Simulation summary

Q: What does r2SCAN give for Cu3IrO5 [P2_1/c]?
A: The net magnetization is 0.00 μB per atom.

Q: What does r2SCAN give for Mn2NiCu2Al [C2/m]?
A: The D_calc is 6.86 g/cc, the ΔE vs. competing phases is 52 meV per atom, the cohesive energy (E_coh) is 3.98 eV atom⁻¹ and the Fermi-level density of states is 0.55 per eV per atom.

Task: estimate the r2SCAN+rVV10 result for Mn2RhTe6 [P-31m].
Answer: V/N 25.8 Å3/atom

Task: estimate the r2SCAN result for Y2PdGe3 [P6/mmm].
Answer: V/N 20.6 Å3/atom

Task: estimate the r2SCAN result for Zn2GaSbN4 [I-4].
Answer: shear modulus 81 GPa and Young's modulus E 208 GPa

Task: estimate the r2SCAN+rVV10 result for CdOI2 [P2_1/c].
Answer: theoretical min. direct gap 2.73 eV

Q: What does r2SCAN+rVV10 give for TiTeF8 [P21]?
A: The E_form is -2.96 eV atom⁻¹.

Q: What does r2SCAN give for FeHgSn2 [P-6m2]?
A: The net magnetization is 0.00 μB per atom.

Task: estimate the r2SCAN result for ZrRu2O5 [Pmn2_1] (remark: the magnetic order is undecided).
Answer: largest site-resolved magnetic moment 1.01 Bohr magnetons, saturation magnetization 0.05 T and absolute DOS spin polarization at EF 20 %

Task: estimate the r2SCAN result for Mn2TiSe4 [Cmmm].
Answer: theoretical E_gap 0.00 eV

Task: estimate the r2SCAN+U result for CaNiMoO6 [P312].
Answer: E_form -1.88 eV atom⁻¹

Task: estimate the r2SCAN result for AlGe [R-3m].
Answer: V/N 23.9 Å3/atom

Task: estimate the r2SCAN+D4 result for Ge2As2Te5 [P-3m1].
Answer: bulk modulus K 28 GPa

Task: estimate the r2SCAN result for Ag2HfO3 [P6_3cm].
Answer: E_form -1.94 eV atom⁻¹

Task: estimate the r2SCAN+DMFT at 600 K with a fixed double counting, paramagnetic result for FeNbTe2 [Pmna] (double counting: fixed, bands: r2scan, kelvin: 600).
Answer: DMFT gap in the paramagnetic phase 0.0 eV, largest dynamically screened local magnetic moment along a single axis in the paramagnetic phase (DMFT) 1.34 Bohr magnetons and maximum instantaneous local moment along a single axis (DMFT) 2.12 Bohr magnetons

Q: What does r2SCAN+rVV10 give for the (213) surface of Mo3Co4ZnGe4 [I-42m] (no spin) (remark: may be polar)?
A: The E_surf is 2.65 J/m^2.